DFT results

## Ga4Al3As7 (space group P1)
r²SCAN results
lattice parameter along the a axis: 5.670 angstrom
b lattice parameter: 6.948 angstrom
unit-cell parameter c: 8.969 angstrom

## Nb4O5 (space group P42/nmc), Ti_{Nb} defect, 1 in every 16 substituted
r²SCAN results
lattice parameter along the a axis: 6.643 angstrom
unit-cell parameter c: 4.818 angstrom
average bond length at the dopant site (5 nearest neighbors): 2.052 angstrom
atomic volume change ΔΩ/Ω0: -0.379 %

## Bi2SO6 (space group C2/c), Se substituting for S, 1 in 4
r²SCAN results
lattice parameter along the a axis: 14.26 angstrom
b lattice parameter: 4.274 angstrom
unit-cell parameter c: 8.221 angstrom
average bond length at the dopant site (4 nearest neighbors): 1.643 angstrom
atomic volume change ΔΩ/Ω0: 1.812 %

## Ba3Au8Sn3 (space group C2/m)
r²SCAN results
lattice parameter along the a axis: 17.79 angstrom
b lattice parameter: 4.697 angstrom
unit-cell parameter c: 10.00 angstrom
∠(a, c) of the conventional cell: 122.1 °

## Pd6Ge2S (space group P-62m), Mn_{Pd} defect (4-fold site), doped with 16.7% manganese
GGA-PBEsol results
lattice parameter along the a axis: 6.637 angstrom
unit-cell parameter c: 3.345 angstrom
average bond length at the dopant site (4 nearest neighbors): 2.330 angstrom
atomic volume change ΔΩ/Ω0: -2.346 %

## HfTiMn4 (space group F-43m), Zr_{Ti} defect, 1 in every 4 substituted
r²SCAN results
remark: doubtful
lattice parameter along the a axis: 6.938 angstrom
average bond length at the dopant site (16 nearest neighbors): 2.936 angstrom
atomic volume change ΔΩ/Ω0: 1.400 %

## MoSi2-type Au2Al (space group I4/mmm), Ni substituting for Al, 1 in 9
r²SCAN results
lattice parameter along the a axis: 3.276 angstrom
unit-cell parameter c: 9.069 angstrom
average bond length at the dopant site (14 nearest neighbors): 2.908 angstrom
atomic volume change ΔΩ/Ω0: -0.942 %

## Hf3Ge2 (space group P4/mbm), Cr substituting for Ge, 1 in 12
r²SCAN results
lattice parameter along the a axis: 7.117 angstrom
unit-cell parameter c: 3.701 angstrom
average bond length at the dopant site (9 nearest neighbors): 2.726 angstrom
atomic volume change ΔΩ/Ω0: 0.025 %

## Ni6SiSb (space group P4/mmm), Ge_{Sb} defect, 1 in every 4 substituted
r²SCAN results
lattice parameter along the a axis: 3.568 angstrom
unit-cell parameter c: 7.096 angstrom
average bond length at the dopant site (12 nearest neighbors): 2.531 angstrom
atomic volume change ΔΩ/Ω0: -1.694 %

## VW3N4 (space group Pmm2), Mo_{W} defect (site 1 of 3), 1 in every 12 substituted
r²SCAN results
lattice parameter along the a axis: 2.838 angstrom
b lattice parameter: 5.621 angstrom
unit-cell parameter c: 4.907 angstrom
average bond length at the dopant site (6 nearest neighbors): 2.203 angstrom
atomic volume change ΔΩ/Ω0: -0.108 %

## Sc4Zn (space group I4/mmm), Cd_{Zn} defect, 1 in every 5 substituted
r²SCAN results
lattice parameter along the a axis: 3.288 angstrom
unit-cell parameter c: 21.15 angstrom
average bond length at the dopant site (8 nearest neighbors): 2.970 angstrom
atomic volume change ΔΩ/Ω0: 1.157 %

## MgCdTe2 (space group R3m), Ga_{Mg} defect (site 1 of 2), 1 in every 8 substituted
r²SCAN results
lattice parameter along the a axis: 4.613 angstrom
unit-cell parameter c: 45.02 angstrom
average bond length at the dopant site (4 nearest neighbors): 2.823 angstrom
atomic volume change ΔΩ/Ω0: 0.143 %

## MnO2 (space group Fd-3m), Fe substituting for Mn, 1 in 8
r²SCAN results
remark: not the ground state
lattice parameter along the a axis: 8.018 angstrom
average bond length at the dopant site (6 nearest neighbors): 1.884 angstrom
atomic volume change ΔΩ/Ω0: -0.547 %

## TiNb6Ga (space group Amm2), Al_{Ga} defect, 1 in every 4 substituted
r²SCAN results
lattice parameter along the a axis: 3.369 angstrom
b lattice parameter: 9.093 angstrom
unit-cell parameter c: 9.179 angstrom
average bond length at the dopant site (14 nearest neighbors): 3.041 angstrom
atomic volume change ΔΩ/Ω0: 0.166 %

## HfMn4Ga (space group F-43m), Cd_{Ga} defect, 1 in every 4 substituted
r²SCAN results
remark: doubtful: the cells may be in different spin or electronic states, so their differences needn't come from the stated change
lattice parameter along the a axis: 7.136 angstrom
average bond length at the dopant site (16 nearest neighbors): 3.042 angstrom
atomic volume change ΔΩ/Ω0: 15.67 %

## La3Al4Si6 (space group P-3m1)
r²SCAN results
lattice parameter along the a axis: 4.193 angstrom
unit-cell parameter c: 18.59 angstrom

## U3O8 (space group P-62m)
GGA-PBEsol results
lattice parameter along the a axis: 6.760 angstrom
unit-cell parameter c: 4.125 angstrom

## SnGeIn4Te8 (space group C2/m)
r2SCAN+rVV10 results
lattice parameter along the a axis: 27.37 angstrom
b lattice parameter: 4.285 angstrom
unit-cell parameter c: 7.387 angstrom
volumetric mass density: 6.434 g/cc
mean nearest-neighbor separation: 2.920 angstrom
∠(a, c) of the conventional cell: 95.17 °

## RaCd2P2 (space group P-3m1), Ge_{P} defect, 1 in every 12 substituted
r²SCAN results
lattice parameter along the a axis: 4.460 angstrom
unit-cell parameter c: 7.835 angstrom
average bond length at the dopant site (4 nearest neighbors): 2.723 angstrom
atomic volume change ΔΩ/Ω0: 0.756 %

## RhCo3Sb12 (space group R-3), Bi substituting for Sb (next to 1 Co, 1 Rh and 2 Sb), 1 in 24
r²SCAN results
lattice parameter along the a axis: 12.96 angstrom
unit-cell parameter c: 7.886 angstrom
average bond length at the dopant site (4 nearest neighbors): 2.810 angstrom
atomic volume change ΔΩ/Ω0: 0.600 %

## CdZn2SSe2 (space group I-4m2), P_{Se} defect, 1 in every 10 substituted
r²SCAN results
lattice parameter along the a axis: 3.993 angstrom
unit-cell parameter c: 17.51 angstrom
average bond length at the dopant site (4 nearest neighbors): 2.431 angstrom
atomic volume change ΔΩ/Ω0: -0.902 %

## NbVO5 (space group C2)
GGA-PBEsol results
lattice parameter along the a axis: 9.599 angstrom
b lattice parameter: 5.541 angstrom
unit-cell parameter c: 9.228 angstrom

## W2OF8 (space group C2/m)
r2SCAN+rVV10 results
lattice parameter along the a axis: 5.878 angstrom
b lattice parameter: 8.688 angstrom
unit-cell parameter c: 6.522 angstrom

## Ti3TaIn2 (space group P-3m1)
r²SCAN results
lattice parameter along the a axis: 4.677 angstrom
unit-cell parameter c: 5.783 angstrom
volumetric mass density: 8.400 g/cc
mean nearest-neighbor separation: 2.817 angstrom
shortest interatomic distance d_min: 2.782 angstrom